First-principles data

| compound | symmetry | functional | remark | magnetic moment per atom [μ_B/atom] |
|---|---|---|---|---|
| Ta5GaSn2 | I4/mcm | r2SCAN | - | 0.00 |
| Y3VO6 | Ibca | r2SCAN | the magnetic order is undecided | 0.20 |
| Ti2NbO6 | P-31m, trigonal | r2SCAN | - | 0.11 |
| Mo3Si4 | I4/mmm, tetragonal | r2SCAN | - | 0.00 |
| ScSn2 | I41/amd, tetragonal | r2SCAN | - | 0.00 |
| AgAsO2 | Pbca, orthorhombic | r2SCAN | - | 0.00 |
| MgHg3Te4 | P-43m, cubic | r2SCAN+rVV10 | - | 0.00 |
| TbSb | Pm-3m | r2SCAN | 4f moments left out | 0.00 |
| NaMn2Ge2 | I4/mmm | r2SCAN | - | 0.00 |
| Na2MgCrF7 | Imma | r2SCAN | the magnetic order is undecided | 0.27 |
| Zr4Cu3 | I4/mmm, tetragonal | r2SCAN | - | 0.00 |
| MoNi5Cu2 | I4/mmm, tetragonal | r2SCAN | - | 0.00 |
| YCrGeO5 | Pbam | r2SCAN+U | - | 0.00 |
| CuBTeSe | Cc, monoclinic | r2SCAN | - | 0.00 |
| Ti3CO2 | Fddd, orthorhombic | r2SCAN | - | 0.00 |
| Y2Pt3Ge5 | Cmc21, orthorhombic | r2SCAN | - | 0.00 |
| AgSbTe2 (silver antimony telluride) | P4/mmm, tetragonal | r2SCAN+rVV10 | - | 0.00 |
| Zr3Co3Tl | Cmcm, orthorhombic | PBEsol | - | 0.00 |
| α-CsSb | P212121 | r2SCAN | - | 0.00 |
| MoSe2 (molybdenum diselenide) | R3m, rhombohedral | HSE06+D3 | - | 0.00 |
| SnSi2O6 | C2/c, monoclinic | r2SCAN | - | 0.00 |
| RuSb4 | C2/m, monoclinic | r2SCAN | - | 0.00 |
| ZrNbO4F | P2221, orthorhombic | HSE06 | - | 0.00 |
| YNiZn | P-62m | r2SCAN | - | 0.00 |
| AgZn2InS4 | I-4, tetragonal | r2SCAN | - | 0.00 |
| V2MoRu | F-43m | r2SCAN | - | 0.00 |
| Zr3Nb2Ge3 | P63/mcm, hexagonal | r2SCAN | - | 0.00 |
| Li2MgTiO4 | I-4m2 | HSE06 | - | 0.00 |
| Gd3GaO | Pnma, orthorhombic | r2SCAN | - | 4.60 |
| Mg2Ge3O8 | P63mc, hexagonal | HSE06 | - | 0.00 |
| BaCuN | C2/c, monoclinic | r2SCAN | - | 0.00 |
| SrIr2Sn2 | P4/nmm, tetragonal | r2SCAN+rVV10 | - | 0.00 |